First-principles data

Formula	Space group	Theory	Volume [Å³/atom]
AsBaCdF	P4/nmm	hybrid DFT (HSE06)	23.6